Crystal	Case	Theory	Remark	XPS chemical shift ΔE_b of the In 3d level relative to its mean in the defect-free film [eV]
a-InGaZnO₄ (low density, 5.24 g/cc)	In atom (with a share of the trapped electrons; neighbours O at 2.19, 2.22, 2.25 and 2.42 Å; nearest metal In at 2.93 Å; 1.65 Å from the defect) at an O vacancy (charge 0; the missing O was bonded to 2 In and 1 Zn; nearest metals In at 1.6 Å, In at 1.7 Å, Zn at 2.2 Å, Ga at 3.2 Å and Zn at 3.3 Å)	r2SCAN ΔSCF	not checked against measurements; a learned potential made the glass	0.08